When the gas-phase dissociation Hf(OMe)4(NMe3) → Hf(OMe)4 + NMe3 is calculated with r²SCAN-D4//ωB97X-D3(BJ) (remark: not checked against measurements), the BDE at 0 K is 0.75 eV.

When the band of the bend of CH bonded to two C and Ru (mixed with the C-C stretch of CH bonded to two C and Ru; the highest in wavenumber of 6 such; 2 modes per cell) at the reacting site after the step O-H* + RuCp2 → O-Ru(C5H5)* + CpH on hydroxylated monoclinic HfO2(-111), with 2.3 terminal OH and 2.3 bridging OH per nm² (1.3 nm² cell) is calculated with r²SCAN+rVV10 (remark: such values missed their lab check in r2SCAN+rVV10; the product may have lower forms), the harmonic band position averaged over modes with intensities as weights is 1429 cm^-1.

We ran r²SCAN with a full core hole on an O atom (neighbours Ga at 1.89 Å (which has 5 O), In at 2.27 Å (5 O), In at 2.28 Å (6 O), In at 2.34 Å (7 O)) in amorphous phase of In-Ga-Zn-O with 4:1:1 cation stoichiometry (defect-free, melt-quenched sample 6, broadened by 1 eV, energy scale aligned to the experimental peak of ZnO) (remark: such values missed their lab check; a learned potential made the glass) and found that its O K-edge absorption onset at a cross section of 0.25 Mb is 531.95 eV, its normalized first moment of the O K-edge XAS spectrum over 528–548 eV is 538.32 eV, its O K-edge XANES peak energy (peak 1 of 2) is 533.7 eV and its position of the 2nd of 2 oxygen K-edge absorption peaks is 537.6 eV.

When a defect pair of an Al-for-Ge substitution and a H interstitial defect (Al_Ge–H_i) in α-quartz GeO2 in #152 (charge 0, atom: O with 1 Ge at 1.71 Å and 1 Al at 1.73 Å, 1.7 Å from the defect) is calculated with PBEsol ΔSCF on r²SCAN geometries (remark: such values missed their lab check), the O 1s core-electron binding energy shift (ΔCEBE) relative to the pristine lattice is -0.82 eV.

When an In atom (neighbours O at 2.08, 2.09, 2.13, 2.21, 2.21 and 2.64 Å; nearest metal Ga at 3.25 Å; 2.59 Å from the defect) at interstitial H (charge +1; as a hydroxyl; nearest metals Ga at 2.2 Å, In at 2.6 Å, In at 2.6 Å, In at 2.7 Å and In at 2.7 Å) in amorphous oxide of In and Ga in the atomic ratio 3:1 is calculated with r2SCAN (remark: such values missed their lab check, which had only other elements; a learned potential made the glass), the C_Q(¹¹⁵In) is -135 MHz and the EFG asymmetry parameter η is 0.53.

When Os in solid solution in NbN in #187 (chemical potentials bounded by the elemental phases or spontaneous vacancy formation, competing compounds not considered) is calculated with optB86b-vdW on r²SCAN geometries (remark: not checked against measurements), the equilibrium interstitial diffusion activation energy Q in the Nb-rich limit, measured from its lowest-energy site is 8.51 eV and the equilibrium interstitial diffusion activation energy Q in the N-rich limit, measured from its lowest-energy site is 11.18 eV.

We ran optB88-vdW//rev-vdW-DF2 on the CH3NC(CH3)O* + O* → CH3C(O)NCH2* + OH* step on the (111) surface of Cu (remark: the same calculation in rev-vdW-DF2 missed its lab check) and found that its activation barrier with respect to the separately adsorbed reactants is 1.06 eV.

We ran rev-vdW-DF2 on the surface reaction Pt(CH3)2(CO)2_ads → Pt(CH3)(CO)2_ads + CH3_ads over Pt(111) and found that its stretched Pt-C bond length in the TS geometry (bond breaking) is 2.30 Å, its magnitude of the imaginary frequency at the transition state in the rigid-slab approximation is 287 cm^-1, its net Bader charge of the adsorbate at the transition state is -0.05 e and its ZPE correction to Ea,fwd is -0.08 eV.

We ran r²SCAN + T-matrix and Boltzmann transport on an As interstitial defect (As_i) in zinc-blende BP (charge state +1, free-carrier scattering neglected) (remark: this method missed its lab check on dopants that give free carriers) and found that its κph (T = 300 K, n_def = 1 × 10¹⁷ cm⁻³) is 465 W m-1 K-1, its phononic thermal conductivity at room temperature with 1 × 10¹⁸ defects per cubic centimeter is 417 W m-1 K-1, its lattice thermal conductivity (LTC) with 1 × 10^19 defects/cm^3 at room temperature is 274 W m-1 K-1 and its lattice thermal conductivity at room temperature for a defect concentration of 1 × 10²⁰ cm⁻³ is 111 W m-1 K-1.

When a Rh-for-Hf substitution (RhHf) in ordered Hf0.5Zr0.5O2 in #7 (polar orthorhombic phase, Hf and Zr in alternate (001) planes, charge +1, spin 1, about C1 symmetry, nucleus: Zr with 7 O at 2.03 to 2.33 Å, 3.4 Å from the atom with the most spin) is calculated with DD-PBE0 on HSE06 geometries, the integrated spin magnetization in the atom's Voronoi volume is 0.002 electrons.

When one Kr atom in vitreous Al3O3N (at one cell's bottleneck, in a ring of 6 Al, 3 N and 3 O atoms, centred 1.59 Å from the nearest atom of the undisturbed glass, closest contact Kr to Al 2.43 Å) is calculated with PBE0-D3(BJ) on r²SCAN+rVV10 geometries (remark: not checked against measurements; a learned potential made the glass; bonds of the glass change; one of the path's saddles is unconfirmed, so the barrier may be too low; a lower path may be missing), the overall permeation barrier along the optimal minimum-energy path (MEP) through the glass, referenced to the isolated gas species is 6.31 eV and the overall diffusion barrier along the optimal minimum-energy path (MEP) through the glass, referenced to the lowest-energy site is 4.84 eV.

We ran HSE06 on a Re-for-Mg substitution (ReMg) in periclase (MgO) (total magnetic moment 2 μB for q = +3 and 3 μB for q = +2) (remark: such values missed their lab check) and found that its reorganisation energy λ for q = +3, starting at the q = +2 equilibrium geometry is 1.16 eV, its Huang-Rhys parameter for charge state +3, from the relaxed geometry of charge state +2 is 14, its accepting-mode phonon energy ħΩ for charge state +3, along the +3/+2 configuration coordinate is 79 meV, its reorganisation energy λ for q = +2, starting at the q = +3 equilibrium geometry is 1.21 eV, its Huang-Rhys parameter for charge state +2, from the relaxed geometry of charge state +3 is 15 and its accepting-mode phonon energy ħΩ for charge state +2, along the +3/+2 configuration coordinate is 76 meV.

When the reaction CH* → C* + H* on Al-terminated Al3Ti(110) precovered with 10.7 C per nm² (1.4 nm² cell) is calculated with r²SCAN+rVV10//rev-vdW-DF2 (remark: the same calculation in rev-vdW-DF2 missed its lab check on clean surfaces' barriers; the layer has a lower arrangement that the search missed; the surface itself rearranges; counts from the reactant's rearranged layer; may include a further rebuilding of the surface), the ΔEa,app (covered − clean), with gas-phase reference states is -0.29 eV.

We ran B3LYP-D4/C-PCM with 12 explicit outer waters on aqueous [Cu(C6H5N3)2(H2O)2]⁺ (tetrahedral, singlet, ligand bound by 2 ring N, protonated at ring N ×2; ligand, in any protonation state: benzotriazole) and found that its average distance between Cu and the coordinating ring N of the ligand is 1.995 Å, its mean copper–oxygen distance for inner-sphere water ligands is 2.231 Å, its number of H-bonds donated by the solute to the outer waters is 5 and its number of hydrogen bonds donated to the solute by outer-shell water molecules is 3.

We ran HISS on a Re-for-Al substitution (ReAl) in wurtzite AlN (μ_tot(q = 0) = 0 μB, μ_tot(q = -1) = 1 μB, q = -1 in a metastable atomic configuration) (remark: this method missed its lab check) and found that its transition level ε(0/-) measured from the VBM is 5.13 eV and its transition level ε(0/-) measured down from the CBM is 1.48 eV.

When interstitial Be in Ta in Im-3m is calculated with r2SCAN, the net Bader charge of beryllium is 0.15 e, the local magnetic moment on Be is 0 Bohr magnetons, the relaxation volume ΔV_rel is 12.3 Å³ and the shortest Be-Ta interatomic distance is 2.16 Å.